1. amorphous indium gallium oxide with an atomic In:Ga ratio of 3:1, O atom (of a hydroxyl; neighbours Ga at 2.11 Å (which has 6 O), In at 2.27 Å (6 O), In at 2.57 Å (6 O); H at 0.974 Å; 0.97 Å from the defect) at interstitial H (charge +1; as a hydroxyl; nearest metals Ga at 2.4 Å, In at 2.6 Å, In at 2.7 Å, In at 2.8 Å and In at 3.1 Å): r2SCAN with half a core hole (remark: such values missed their lab check; a learned potential made the glass) shift of the onset of the O K-edge absorption (relative to the same atom without the defect) 1.90 eV, shift of the centroid of the O K-edge absorption (relative to the same atom without the defect) 1.26 eV
2. NH2/NH-terminated β-Si3N4(0001) (6.0 NH2 nm⁻², 6.0 NH nm⁻²), band of the antisymmetric C-H stretch of CH3 bonded to N (the lower in wavenumber of 2 such; 2 modes per cell) at the reacting site after the step N-Hf(NH2)(NMe2)2* + NH3 → N-Hf(NH2)2(NMe2)* + HNMe2 (earlier: Hf(NMe2)4 binds at N-H and loses NMe2 as HNMe2, then NH3 replaces the grafted group's NMe2 with NH2, releasing HNMe2), in-plane cell area of 1.5 nm²: rev-vdW-DF2 (remark: the product may have lower forms) mean length of the stretching bonds 1.113 Å
3. α-cristobalite SiO2(101) with 4.9 single silanols per nm², band of the Hf-O stretch of O bonded to Hf and Sn (one mode per cell) at the reacting site after the step Sn-O-H* + HfCl4 → Sn-O-HfCl3* + HCl (earlier: SnCl4 binds at O-H and loses Cl as HCl, then H2O replaces the grafted group's Cl with OH, releasing HCl (three times)), 1.6 nm² cell: r2SCAN+rVV10 (remark: the product may have lower forms; less sure, as it couples to atoms that were held) share of the named motion in the band 43 %
4. transition state of the gas-phase ligand exchange PtH2(CH3)Cp + SiH4 → PtH3Cp + SiH3CH3, singlet-state reaction: ωB97X-D3(BJ) magnitude of the imaginary frequency 321 cm-1, Pt-Si distance (additional bond between the two reactants) 2.28 Å, Pt-Si Mayer bond order (additional bond between the two reactants) 0.63, Pt-H distance (additional bond between the two reactants) 1.97 Å, Pt-H Mayer bond order (additional bond between the two reactants) 0.19, total Hirshfeld charge on the first reactant's atoms -0.08 e
5. polar orthorhombic Hf0.5Zr0.5O2 (space group Pca2_1) with 3.12% of the cations replaced by Al and 1.56% of the anions replaced by H, σ = 0, Zr16Hf15AlO63H SQS (one configuration), homogeneous P reversal through Pbcm, O anions traversing the metal planes: DFT-r2SCAN (remark: the same calculation in r2SCAN+rVV10 missed its lab check; real films switch at far lower fields) intrinsic coercive field from the path's steepest slope (forward) 16.8 MV/cm, intrinsic coercive field from the path's steepest slope (backward) 14.3 MV/cm
6. cleavage of the Si–O bond in Si(OH)F2-OH by aqueous HF, associative attack at 1 molar etchant, with 3 more water molecules included explicitly: r2SCAN-D4/SMD//B3LYP-D4 (remark: this method missed its lab check; in ωB97M-V/SMD it lies below a neighboring minimum, so is no barrier from that side) Gibbs energy of the second transition state relative to the separated reactants (H transfer, 25 °C) 3.1 kJ/mol
7. polar orthorhombic HfO2 (space group Pca2_1) with 6.25% of the cations replaced by Al and 3.12% of the anions replaced by H, 0 GPa, one Hf30Al2O62H2 quasirandom supercell, lowest of the unconstrained ferroelectric switching paths found, 32 formula units: DFT (LDA) (remark: not checked against measurements) switching barrier 60.6 meV per formula unit
8. interstitial O near the interface of SiO2 on 4H-SiC(1-100), 5.5 Å into the 4H-SiC from interface 2, bonded to 1 C + 1 Si at charge 0, bonded to 4 Si at charge -2: HISS (remark: one site in one model; its depth differs with its charge; the same calculation in HSE06 missed its lab check) effective correlation energy U (charge -1) -2.04 eV
9. HiPr-amd adsorbed on Al-terminated Ni2Al3(10-11), HiPr-amd: N,N'-diisopropylacetamidine: optB88-vdW//rev-vdW-DF2 (remark: the same calculation in rev-vdW-DF2 missed its lab check on binding energies) harmonic free energy of adsorption at 10 Pa (200 °C) -0.78 eV, harmonic free energy of adsorption at 10 Pa (300 °C) -0.44 eV, harmonic free energy of adsorption at 10 Pa (400 °C) -0.11 eV
10. Ir–(cyclic CCHCHCHCH) fragment on the Ir(100) surface: rev-vdW-DF2 (remark: this method missed its lab check; an adsorbate's ring lies on the surface, and has nearly left its metal) formation energy (against Ir(s), CH4(g) and H2(g)) 4.71 eV
11. rutile GeO2 (space group P42/mnm), W on Ge's site, charge +1, 1 unpaired electron, no free-carrier scattering, 1e20 defects/cm³, averaged over directions: r2SCAN + T-matrix and Boltzmann transport (remark: this method missed its lab check on dopants that give free carriers; the defect's scattering is probably a little low; leaves out scattering by the defect's spin or reorientation) lattice thermal conductivity at 300 K (with only the defect's force-constant change) 49.9 W/(m K)
12. splitting of CCHCH2CHCCHCHCO* into co-products CHCHCCHCH2CHC* and CO* on the (111) face of platinum: optB88-vdW//rev-vdW-DF2 (remark: the same calculation in rev-vdW-DF2 missed its lab check) activation barrier from the adsorbed reactant 0.72 eV
13. elementary step H2* + F* ⟶ HF* + H* on F-precovered Rh(111) at 11.9 F per nm², in-plane cell area 1.01 nm²: optB88-vdW//rev-vdW-DF2 (remark: the same calculation in rev-vdW-DF2 missed its lab check on clean surfaces' barriers; an adsorbed state may be short-lived) reverse activation barrier from the separately adsorbed products 1.86 eV
14. amorphous Ga-Zn oxide (Ga:Zn = 1:2), Ga atom (bonded to 4 O at 1.83 to 1.86 Å) (the 2nd highest in coupling of 3 such), defect-free, quenched sample 4: DFT-r2SCAN (remark: such values missed their lab check; a learned potential made the glass) quadrupole coupling C_Q of ⁷¹Ga 16.4 MHz, field-gradient asymmetry η 0.43
15. gas-phase silylation Sc(Me-amd)3 + SiH4 → Sc(Me-amd)2(SiH3) + HMe-amd, HMe-amd: N,N'-dimethylacetamidine, Me-amd: N,N'-dimethylacetamidinate: PW6B95-D3(BJ)//ωB97X-D3(BJ) (remark: not checked against measurements) reaction enthalpy at 298 K 165.4 kJ/mol
16. gaseous Nb(NH2)4, name: tetraamidoniobium: G0W0@ωB97X-D3(BJ)//ωB97X-D3(BJ) (remark: not checked against measurements) binding energy of occupied level 7 (counted from the highest, with levels of like energy grouped) 13.0 eV, binding energy of occupied level 8 (counted from the highest, with levels of like energy grouped) 15.7 eV, binding energy of occupied level 9 (counted from the highest, with levels of like energy grouped) 16.0 eV, binding energy of occupied level 10 (counted from the highest, with levels of like energy grouped) 25.3 eV